Calculated properties

Cl substituting for O in monoclinic Ba2TiO4 (4e position (0.14, 0.68, 0.64), grown under conditions most conducive to this defect) was studied in r2SCAN with HSE06 band edges (remark: further charges may be stable), where its energy of formation for net charge +1 with the electron chemical potential at the VBM equals -2.18 eV.
Within r2SCAN meta-GGA, cubic Be4TeO7 [F-43m] (remark: signs depend on the cell's orientation) is found to have a second-order NLO tensor element d14 of -0.12 pm/V.
triclinic C12H8MnN2Se3Sn [P-1] was studied in r2SCAN+SOC, where its m_orb(Mn) for M ∥ [0.12 0.56 1] equals 0.011 Bohr magnetons and its m_orb(Mn) for M ∥ [1 −0.28 0.48] equals 0.010 Bohr magnetons.
triclinic BaAuS6 [P-1] was studied in r2SCAN+rVV10, where its magnitude of CQ(Au) equals 369 MHz and its highest-frequency Au NQR line equals 188 MHz.
Within r2SCAN meta-GGA, hexagonal Ta3V7Si6 [P-62m] is found to have an A^U of 0.11.
hexagonal Ba5Sb3 [P6_3/mcm] was studied in r2SCAN+rVV10, where its formation enthalpy equals -1.3 eV/atom.
Within r2SCAN+SOC, Sr2Sn(Se4)(OH)6·6H2O [P-1] (remark: The undoped crystal's own electrons and holes change the coefficient by 10 μV/K or more up to 10¹⁸ per cm³ at 600 K and up to 10¹⁹ at 900 K, and the second set's often at heavier doping and lower temperature too. Those values, of which some even have their sign reversed, hang on the gap, and on giving electrons and holes the same relaxation time. r2SCAN usually makes a gap too narrow. HSE06 gives these bands a gap of 1.45 eV) is found to have a thermopower S at 600 K (undoped, direction of second-highest electrical conductivity) of -18 μV/K.
Pnma LaBO3(101) on Ia-3 In2O3(100) was studied in r2SCAN+rVV10, where its ideal work of separation equals 1.08 J/m2 and its interfacial dipole equals -1.74 eV.
Within r2SCAN with HSE06 band edges, an Y vacancy in monoclinic Y4Al2O9 (4e (0.41, 0.63, 0.06)) is found to have an unpaired-spin count for q = +3 of 2.
Within r2SCAN meta-GGA, orthorhombic SiP [Cmc2_1] (remark: signs depend on the cell's orientation) is found to have a second-order NLO tensor element d33 of 0.03 pm/V.
tetragonal Ba2Ca2Sb2S [I4/mmm] was studied in r2SCAN+SOC (remark: The undoped crystal's own electrons and holes change the coefficient by 10 μV/K or more up to 10¹⁸ per cm³ at 900 K, and the second set's often at heavier doping and lower temperature too. Those values hang on the gap, and on giving electrons and holes the same relaxation time. r2SCAN usually makes a gap too narrow. HSE06 gives these bands a gap of 0.88 eV), where its S (undoped, τ ∝ 1/DOS, 300 K) equals -480 μV/K.
Within r2SCAN+rVV10, an orthorhombic Pd3S (001)/monoclinic ZrSe3 (001) stack is found to have an interfacial dipole of 0.30 eV.
tetragonal VNi4Pt3 [I4/mmm] was studied in r2SCAN+SOC, where its magnetocrystalline anisotropy constant equals -0.53 MJ/m³ and its MCA energy equals -0.33 meV per magnetic atom.
cubic PbCrO3 [Pm-3m] was studied in r2SCAN meta-GGA, where its Dsw equals 233 meV Å² and its Aex equals 3.3 pJ/m.
NdCu3Fe4O12 [Im-3] (at 300 K) was studied in r2SCAN+U, where its median phonon mean free path for heat conduction equals 99 nm, its κ-weighted median phonon speed equals 3.8 km/s and its median phonon scattering time for heat-carrying modes equals 26 ps.
Within r2SCAN meta-GGA, hexagonal CaRu2 [P6_3/mmc] is found to have a Weiss constant θ of 168 K.
P-62m TaN(11-20) on I-4m2 KGa3(112) was studied in r2SCAN+rVV10, where its interfacial dipole equals 1.54 eV.
Within r2SCAN meta-GGA, triclinic AcTcO4F2 [P1] is found to have a calculated band gap in the presence of spin-orbit coupling of 3.73 eV and a calculated SOC-corrected minimum direct gap of 3.78 eV.
Within r2SCAN meta-GGA, the 197Au Mössbauer parameters of orthorhombic Ti12AuGa3 [Pmmm] is found to have a Mössbauer quadrupole splitting of gold of -0.17 mm/s, an electric field gradient Vzz at Au of -1.61 ×10²¹ V/m² and a ηQ(Au) of 0.29.
Within r2SCAN meta-GGA, the 193Ir Mössbauer parameters of orthorhombic Sc2Rh5Ir [Pbam] is found to have a Mössbauer quadrupole splitting of iridium of -1.68 mm/s, an electric field gradient Vzz at Ir of -10.9 ×10²¹ V/m² and a ηQ(Ir) of 0.06.
cubic Co2TiGe [Fm-3m] was studied in r2SCAN meta-GGA, where its first (lowest) plasmon energy equals 17.83 eV.
Within HSE06 hybrid DFT, an As vacancy in tetragonal MgGa2SnAs4 [I-42m] (remark: further charges may be stable) is found to have a transition level ε(+1/−1) measured from the VBM of 0.99 eV and a transition level ε(+1/−1) measured down from the CBM of 0.17 eV.
orthorhombic Fe6Ni5Pt [Cmmm] was studied in r2SCAN meta-GGA, where its electric field gradient Vzz at Pt equals 2.40 ×10²¹ V/m² and its ηQ(Pt) equals 0.16.
monoclinic Y8RhAu2 [C2/m] was studied in r2SCAN meta-GGA, where its electric field gradient Vzz at Au equals -20.6 ×10²¹ V/m², its ηQ(Au) equals 0.59, its magnitude of CQ(Au) equals 272 MHz and its highest-frequency Au NQR line equals 144 MHz.